Fe5O7 (Cm); hybrid DFT (HSE06); calculated least direct gap: 1.34 eV
C16H20CoN14S2 (P-1); hybrid DFT (HSE06); calculated least direct gap: 3.87 eV
Ba2MgBi2 (Cmc21); hybrid DFT (HSE06); calculated least direct gap: 0.95 eV; calculated band gap with spin-orbit coupling: 0.46 eV; calculated least direct gap with spin-orbit coupling: 0.46 eV
BaSr2As2 (P-3m1); hybrid DFT (HSE06); calculated least direct gap: 2.15 eV; calculated band gap with spin-orbit coupling: 2.02 eV
C9H14CuF3O3S (P-1); hybrid DFT (HSE06); calculated least direct gap: 5.68 eV; calculated band gap with spin-orbit coupling: 5.60 eV
PrSF (P4/nmm); hybrid DFT (HSE06) (remark: 4f levels left out); calculated least direct gap: 2.17 eV; vs lab value: optical gap 2.6 eV (tetragonal, PbFCl type, diffuse reflectance)
CeCoH6 (R-3m); hybrid DFT (HSE06); calculated least direct gap: 2.75 eV
BaYAgS3 (C2/m); hybrid DFT (HSE06); calculated least direct gap: 1.87 eV; calculated band gap with spin-orbit coupling: 1.82 eV
TlAcTe2 (R-3m); hybrid DFT (HSE06); calculated least direct gap: 2.25 eV; calculated band gap with spin-orbit coupling: 1.60 eV; calculated least direct gap with spin-orbit coupling: 1.97 eV
RhF4 (Cmmm); r2SCAN+rVV10; calculated least direct gap: 0.27 eV
TlNiInBr6 (P312); hybrid DFT (HSE06); calculated least direct gap: 3.12 eV; calculated band gap with spin-orbit coupling: 2.95 eV
Ca2SbAt (R-3m); hybrid DFT (HSE06); calculated least direct gap: 1.76 eV; calculated band gap with spin-orbit coupling: 1.51 eV; calculated least direct gap with spin-orbit coupling: 1.51 eV
Sr2Y2Cu2O7 (Ima2); hybrid DFT (HSE06); calculated least direct gap: 3.41 eV
K3ScP2 (Ibam); hybrid DFT (HSE06); calculated least direct gap: 1.86 eV; calculated band gap with spin-orbit coupling: 1.86 eV
Tl3NpSb2Se6 (C2/m); r2SCAN+rVV10; calculated least direct gap: 0.64 eV; calculated band gap with spin-orbit coupling: 0.18 eV
CsNa2I3 (Immm); r2SCAN+rVV10; calculated least direct gap: 4.13 eV; calculated band gap with spin-orbit coupling: 3.89 eV
CsUOBr4 (C2/m); hybrid DFT (HSE06); calculated least direct gap: 3.17 eV
Ba2AlO3F (P4/nmm); DFT (r2SCAN); calculated least direct gap: 4.01 eV
beta-AgVO3 (Cm); GW (G0W0 from r2SCAN); calculated least direct gap: 2.77 eV; quasiparticle weight at valence top: 0.71; quasiparticle weight at conduction bottom: 0.70; calculated band gap with spin-orbit coupling: 2.73 eV; calculated least direct gap with spin-orbit coupling: 2.75 eV
CdSnSbAs (I212121); hybrid DFT (HSE06); calculated least direct gap: 0.11 eV; calculated band gap with spin-orbit coupling: 0.00 eV
BaCaCr2O8 (P-3m1); hybrid DFT (HSE06); calculated least direct gap: 4.19 eV; calculated band gap with spin-orbit coupling: 4.19 eV
Bi2SnS4 (C2/m); r2SCAN+rVV10; calculated least direct gap: 0.79 eV; calculated band gap with spin-orbit coupling: 0.14 eV; vs lab value: Bi2SnS4 (hexagonal): band gap 0.54 eV
YCrS3 (Pnma); hybrid DFT (HSE06); calculated least direct gap: 1.34 eV
Ca3Ga2As4 (Pnnm); DFT (r2SCAN); calculated least direct gap: 0.59 eV